At the RS-DDH level, ordered Cs₁.₅Na₀.₅Mo₀.₅W₀.₅O₄ (P3m1) (+0.5% biaxial strain in the (0001) plane) shows a theoretical minimum direct energy gap of 7.971 eV.

At the HSE06 hybrid DFT level, BaN₂SrZn (I4mm) shows a cell volume per atom of 21 Å³ per atom.

At the BLYP level, Li2CuAs (F-43m) shows a cell volume per atom of 14 Å³ per atom.

According to r2SCAN meta-GGA, Cu₂Sr (I4₁/amd) has a theoretical density of 5.402 g/cc, a mean nearest-neighbor separation of 2.698 Å, a lattice parameter a of 4.250 Å, a lattice constant c of 14.62 Å and an average Cu-site bond length (3 nearest neighbors) of 2.445 Å.